Computed values

Task: estimate the r²SCAN+rVV10 result for monolayer-H-terminated 4H-SiC(0001), one H per surface Si atom, after adsorbing 12.2 H per nm² (0.98 nm² cell) (remark: a rebuilt layer, which a real surface needn't reach; on the hexagonally stacked one of this polytype's two terraces).
Answer: mean Bader charge after the modification (surface C bonded to 1 H of the added atoms) -2.19 e, mean length of the intact back bonds to Si before the modification (surface C bonded to 1 H of the added atoms) 1.883 Å and mean length of the intact back bonds to Si after the modification (surface C bonded to 1 H of the added atoms) 1.871 Å